1. TiTaCSe₂ (P3m1): rVV10 (remark: without LO-TO splitting) highest optical phonon frequency at Γ 534 cm⁻¹